DFT results

According to DFT (r2SCAN), Bi2 O5 Te1 [Aem2] has a mass density of 7.75 g/cm^3, a formation energy with respect to competing phases of -25 meV/atom and a cohesive energy of the solid of 3.90 eV atom⁻¹. In the lab, it shows a density of 7.78 g/cm³ (smirnite, specific gravity).

At the DFT (r2SCAN) level, Ca1 Mg4 Pd2 [P4₂/mnm] shows a mass density of 3.95 g/cm^3, a formation energy with respect to competing phases of 29 meV/atom, a cohesive energy of the solid of 2.92 eV atom⁻¹ and an electronic DOS g(EF) of 0.43 per eV per atom.

At the DFT (r2SCAN) level, Ge1 Mg2 Pt1 [P6₃/mmc] shows a mass density of 7.46 g/cm^3, a formation energy with respect to competing phases of 11 meV/atom, a cohesive energy of the solid of 3.85 eV atom⁻¹ and an electronic DOS g(EF) of 0.18 per eV per atom.

According to DFT (r2SCAN), Nb3 O6 Ti1 [R3̄] has a mass density of 5.37 g/cm^3, a formation energy with respect to competing phases of -53 meV/atom and a cohesive energy of the solid of 6.87 eV atom⁻¹.

According to DFT (r2SCAN), Ge1 Nd2 S1 [C2/c] has a mass density of 6.22 g/cm^3, a formation energy with respect to competing phases of 18 meV/atom and an electronic DOS g(EF) of 0.20 per eV per atom.

According to DFT (r2SCAN), B4 Hf1 Sc1 [Pmmm] has a mass density of 7.42 g/cm^3, a formation energy with respect to competing phases of -1 meV/atom, a cohesive energy of the solid of 6.86 eV atom⁻¹ and an electronic DOS g(EF) of 0.19 per eV per atom.

According to DFT (r2SCAN), Y2Sc3Rh2 [C2/m] has a mass density of 5.35 g/cm^3, a formation energy with respect to competing phases of 27 meV/atom, a cohesive energy of the solid of 5.06 eV atom⁻¹ and an electronic DOS g(EF) of 0.97 per eV per atom.

At the DFT (r2SCAN) level, Ge4 Ta3 Zr2 [P2₁/c] shows a mass density of 10.77 g/cm^3, a formation energy with respect to competing phases of -54 meV/atom, a cohesive energy of the solid of 6.32 eV atom⁻¹ and an electronic DOS g(EF) of 0.33 per eV per atom.

At the DFT (r2SCAN) level, ordered TiGe₀.₁₂₅Si₀.₈₇₅ [P1̄] shows a mass density of 4.55 g/cm^3, a formation energy with respect to competing phases of 8 meV/atom, a cohesive energy of the solid of 5.40 eV atom⁻¹ and an electronic DOS g(EF) of 0.24 per eV per atom.

According to DFT (r2SCAN), Ga1 Si1 Te1 [R3̄m] has a mass density of 4.53 g/cm^3, a formation energy with respect to competing phases of 28 meV/atom and a cohesive energy of the solid of 3.53 eV atom⁻¹.

According to DFT (r2SCAN), Au1 Sn3 Tl2 [Cm] has a mass density of 9.50 g/cm^3, a cohesive energy of the solid of 2.90 eV atom⁻¹ and an electronic DOS g(EF) of 0.35 per eV per atom.

At the DFT (r2SCAN) level, Hf3 N8 Y5 [R3̄m] shows a mass density of 8.54 g/cm^3, a formation energy with respect to competing phases of 7 meV/atom, a cohesive energy of the solid of 6.85 eV atom⁻¹ and an electronic DOS g(EF) of 0.20 per eV per atom.